Computed values

crystal  symmetry  system  theory  remark  result
m-hafnium oxide  -  magnesium–hydrogen defect pair (Mg_Hf–H_i), net magnetization 0 μB (q = +1), 1 μB (q = 0)  DD-r2SCAN  one charge is never the lowest (negative U); one vibration describes it poorly; such values missed their lab check  effective phonon energy (charge +1, along the +1/0 configuration coordinate) 76 meV; effective phonon energy (charge 0, along the +1/0 configuration coordinate) 28 meV
an O vacancy with added H near the interface of monoclinic HfO2(001) on amorphous SiO2  -  5.9 Å into the monoclinic HfO2 from interface 1  DFT-HSE06  one site in one model; the passivant doesn't stay bonded at the defect; its depth differs with its charge  net spin moment (charge state +3) 0.00 μB; length of the H atom's shortest bond, to O (charge state +3) 0.969 Å; intrinsic atomic orbital (IAO) charge of the H atom (charge state +3) 0.38 e
cubic SrTiO3 (Pm-3m) with Nb on 3.7% of the Ti sites (6.2×10²⁰ cm⁻³)  -  periodic array of neutral dopants, at the undoped r2SCAN lattice, no spin-orbit coupling  DFT-r2SCAN  not checked against measurements  theoretical band gap of the undoped host 2.279 eV
reaction MoH2Cp2* → MoHCp2* + H* on Si-terminated tetragonal MoSi2(112) precovered with 3.0 (Cp) per nm²  -  simulation cell of 1.65 nm² in the surface plane  optB88-vdW//rev-vdW-DF2  the same calculation in rev-vdW-DF2 missed its lab check on clean surfaces' barriers; the search may have missed a lower arrangement of the layer; any barrier to entering the layer is left out  energy of the transition state relative to the gas-phase reactant -0.47 eV
clean Cu2O(111) surface  -  ordered monolayer of the carboxylic acid C5H10O2 (R-COOH → RCOO* + H*, R = butyl, H* on a surface anion), surface density 4.84 molecules per nm², 3 in each cell  rev-vdW-DF2  this kind of calculation missed its lab check; such tilts were far too large; a non-stoichiometric surface may be more stable; not every molecule is bonded to the surface; protons moved, so the layer isn't quite the equation's product; includes a rearrangement of the surface  mean tilt of the tails from the surface normal 44.3 degrees
amorphous In-Ga-Zn oxide (In:Ga:Zn = 10:1:1)  -  O atom (neighbours Ga at 1.82 Å (which has 4 O), In at 2.08 Å (4 O), In at 2.17 Å (5 O); 2.42 Å from the defect) at an O vacancy (charge +2; the missing O was bonded to 3 In and 1 Ga; nearest metals Ga at 2.2 Å, In at 2.3 Å, In at 2.8 Å and Ga at 3.9 Å)  HSE06 on r2SCAN geometries  such values missed their lab check; a learned potential made the glass; includes a lasting rearrangement of the glass  quadrupole coupling C_Q of ¹⁷O 6.51 MHz; field-gradient asymmetry η 0.05
non-crystalline In–Ga–Zn oxide with [In]:[Ga]:[Zn] = 2:1:1  -  O atom (neighbours Ga at 1.83 Å (which has 4 O), Zn at 1.90 Å (4 O), In at 2.11 Å (6 O)), no defects, quench #7, broadening = 1 eV, energy calibrated to expt. ZnO peak  r2SCAN with half a core hole  such values missed their lab check; a learned potential made the glass  onset of the O K-edge absorption (where the cross-section reaches 0.25 Mb) 532.20 eV; centroid of the O K-edge absorption (over 528 to 548 eV) 539.15 eV; peak energy of the O K-edge absorption (the only peak) 538.4 eV
amorphous In-Ga-O with In:Ga = 3:1  -  H atom (of a hydroxyl; nearest O at 0.973 and 1.98 Å; its O has Ga at 2.05 Å (which has 6 O), In at 2.15 Å (6 O)) at interstitial H (charge +1; as a hydroxyl; nearest metals Ga at 2.2 Å, In at 2.6 Å, In at 3.0 Å, Ga at 3.1 Å and In at 3.2 Å)  HSE06 on r2SCAN geometries  such values missed their lab check, which had only other elements; a learned potential made the glass  quadrupole coupling C_Q of ²H 0.276 MHz; field-gradient asymmetry η 0.07
titanium disilicide (TiSi2)  Cmcm  vacancy-mediated nickel diffusion, replacing titanium, paired with a titanium vacancy, with a < c < b  RPBE on r2SCAN geometries  the same calculation in r2SCAN missed its lab check  activation energy of diffusion at a fixed vacancy concentration 3.43 eV
wurtzite aluminum nitride  P6_3mc  technetium incorporated on the aluminum sublattice (TcAl), charge +2, spin 1, about C3v symmetry, nucleus: Al with 4 N at 1.87 to 1.96 Å, 3.19 Å from the atom with the most spin, mean of 3 alike  DD-PBE0 on HSE06 geometries  -  quadrupole coupling eQVzz/h of ²⁷Al 6.99 MHz; net spin on the atom (in its Voronoi cell) 0.010 electrons
monoclinic zirconia  -  yttrium incorporated on the zirconium sublattice (YZr), total magnetic moment 2 μB for q = +1 and 1 μB for q = 0, metastable configuration at q = 0  DD-r2SCAN  the same atoms are lower as another defect; the carrier changes its orbital on the way; the host also self-traps holes; from an extrapolated curve; such barriers missed their lab check, and real ones can be far lower  classical capture barrier from the configuration-coordinate curves (hole capture at charge 0) 0.02 eV; Marcus capture barrier (hole capture at charge 0) 0.03 eV
elementary step Co(CH3N(CH3)CH2CHN(CH3)CH3)Cl2* ⟶ CoCl2* + CH3N(CH3)CH2CHN(CH3)CH3* on Co/Si-terminated CoSi2(110)  -  -  r2SCAN+rVV10//rev-vdW-DF2  this method puts whole depositions too far uphill  reaction energy (each species adsorbed separately) -0.76 eV
amorphous In-Ga-O with In:Ga = 1:1  -  O atom (bonded to 3 Ga; 3.40 Å from the defect) at interstitial H (charge +1; as a hydroxyl; nearest metals Ga at 2.4 Å, Ga at 2.7 Å, In at 2.8 Å, In at 2.8 Å and In at 2.8 Å)  DFT-r2SCAN  not checked against measurements; a learned potential made the glass; without the cell's charged background, about 0.2 eV higher per unit of positive charge; with the core hole its sign may differ  initial-state O 1s binding-energy shift (relative to its element's mean in the defect-free film) 1.09 eV; initial-state O 1s binding-energy shift (relative to the same atom without the defect) 0.11 eV
clean RuAl(110) surface  -  ordered monolayer of the amine C18H39N (R-NH2 → RNH2*, R = octadecyl), surface density 3.99 molecules per nm², 1 in each cell  rev-vdW-DF2  this kind of calculation missed its lab check; r2SCAN+rVV10's magnetism here may be an artefact; such tilts were far too large  tilt of the tails from the surface normal 48 degrees
rhombohedral yttrium oxyfluoride  -  palladium incorporated on the yttrium sublattice (PdY)  DFT-HSE06  -  distance from the Pd atom to its nearest neighbour, O (charge +1) 1.93 Å; displacement of the Pd atom from the lattice site (charge +1) 0.23 Å; distance from the Pd atom to its nearest neighbour, O (charge 0) 1.90 Å; displacement of the Pd atom from the lattice site (charge 0) 0.83 Å; distance from the Pd atom to its nearest neighbour, O (charge -1) 1.96 Å; displacement of the Pd atom from the lattice site (charge -1) 1.06 Å
zinc-blende ZnSe  F-43m  oxygen in an interstitial position (O_i)  DFT-HSE06  a lower state may be missing; this method missed its lab check  highest stable charge 1 e
Ir2Si-terminated MnP-type IrSi(101) / 7.3 O atoms per nm² / Ir2Si-terminated MnP-type IrSi(101) junction  -  stacking from bottom to top, close-packed rows parallel, leads aligned  LAK + Landauer transport  the same calculation in r2SCAN missed its lab check on sharp joins of pure metals; an idealized interface; may not be converged; a lower structure may exist  specific resistance 12.7 fΩ m²; mean electron reflection probability 75.2 %; Landauer conductance per area 0.05905 ×10¹⁵ S/m²
bare β-Si3N4(0001)  -  reaction SiH2(NEt2)2 → SiH2(NEt2)* + NEt2* (dissociative adsorption), 1.50 nm² cell  rev-vdW-DF2//r2SCAN+rVV10  not checked against measurements; that state lies past the path's highest saddle  adsorption energy before reaction (negative if bound) -4.22 eV
Mn on 1L 1T-SnS2 (one adsorbed atom)  -  -  DFT-PBEsol  the same calculation in r2SCAN+rVV10 missed its lab check on metal adatoms; a closer site of lower spin may have been missed  adsorption energy from the free atom (negative if bound) -3.920 eV
amorphous Ga-Zn oxide (Ga:Zn = 1:5)  -  O atom (bonded to 1 Ga and 3 Zn; 3.39 Å from the defect) at interstitial H (charge -1; as a hydroxyl; nearest metals Ga at 2.3 Å, Zn at 2.6 Å, Zn at 2.7 Å, Ga at 2.7 Å and Ga at 3.4 Å)  DFT-r2SCAN  not checked against measurements; a learned potential made the glass; metals trap two of the electrons, and in HSE06 such forms are almost never as stable as charge +1; without the cell's charged background, about 0.2 eV higher per unit of positive charge; with the core hole its sign may differ  initial-state O 1s binding-energy shift (relative to its element's mean in the defect-free film) -0.14 eV; initial-state O 1s binding-energy shift (relative to the same atom without the defect) -0.36 eV
NH3* → NH2* + H* on acac-precovered Ir(211) (1.6 acac/nm²)  -  1.82 nm² cell, acac: acetylacetonate  rev-vdW-DF2  this method missed its lab check on clean surfaces' barriers; the layer has a lower arrangement that the search missed; counts from the reactant's rearranged layer; the search may have missed a lower arrangement of the layer; any barrier to entering the layer is left out  energy of the transition state relative to the gas-phase reactant -0.31 eV
RhCl(PF3)2(a) → RhCl(PF3)(a) + PF3(a) on boron-precovered rhodium (111) at 23.5 B nm⁻²  -  simulation cell of 1.57 nm² in the surface plane  RPBE//rev-vdW-DF2  the layer has a lower arrangement that the search missed; the barrier may be far too high, as the path may not begin at the reactant's lowest pose; the surface itself rearranges; the search may have missed a lower arrangement of the layer  energy of the transition state relative to the gas-phase reactant -1.62 eV
amorphous Ga-Zn oxide (Ga:Zn = 1:2)  -  O atom (bonded to 2 Ga and 1 Zn; 2.82 Å from the defect) at an O vacancy holding one H (charge -1; as H on metal; the missing O was bonded to 3 Ga; nearest metals Ga at 1.5 Å, Ga at 1.9 Å, Ga at 2.0 Å, Zn at 2.5 Å and Zn at 3.4 Å)  LAK on r2SCAN geometries  such values missed their lab check; a learned potential made the glass; it may ionize in a larger cell; metals trap two of the electrons, and in HSE06 such forms are almost never as stable as charge +1; the sign means little, as η is near 1  quadrupole coupling C_Q of ¹⁷O 4.89 MHz
BCl3 adsorbed on fluorinated wurtzite ZnO(0001), with 5.6 bridging F per nm²  -  undissociated, 0.92 molecules/nm²  r2SCAN+rVV10  the slab has an unscreened polarization field; a bond of the surface opens  deformation energy of the surface 1.38 eV; deformation energy of the adsorbate 1.82 eV; interaction energy of the deformed adsorbate and surface -5.50 eV; nonlocal dispersion term of the adsorption energy -0.34 eV; zero-point energy change on adsorption 0.04 eV; highest harmonic wavenumber of the adsorbate 998 cm-1